At the PBEsol ΔSCF on r²SCAN+rVV10 geometries level, a C atom (bonded to 2 H and 2 C) of intact adsorbed EtCOOH on clean m-HfO2(-111) (surface coverage 0.76 nm⁻²) (remark: not checked against measurements; at best metastable, as a reacted form is lower; a bond of the surface opens) shows a core-level C 1s binding-energy shift (relative to C bonded to 2 H and 2 C in gaseous EtCOOH) of -1.36 eV.
According to HSE, the Ni_In defect in ordered In0.25Al0.75As in No. 215 (ordered phase of the alloy) has a nearest-neighbour Ni–As distance, charge state 0 of 2.40 Å, a magnitude of the Ni displacement from its lattice site for defect charge 0 of 0.02 Å, a nearest-neighbour Ni–As distance, charge state -1 of 2.40 Å, a magnitude of the Ni displacement from its lattice site for defect charge -1 of 0.13 Å, a nearest-neighbour Ni–As distance, charge state -2 of 2.40 Å and a magnitude of the Ni displacement from its lattice site for defect charge -2 of 0.01 Å.